Calculated properties

| compound | space group | system | functional | work function Φ [eV] |
|---|---|---|---|---|
| RuPdAl2 | P4/mmm | (100) surface, ending in half a plane of RuPd over 2 Al | DFT (r2SCAN) | 3.93 |
| Mn12Dy (100) surface | I-4m2 | outermost layer DyMn4, subsurface Mn | DFT (r2SCAN) | 4.08 |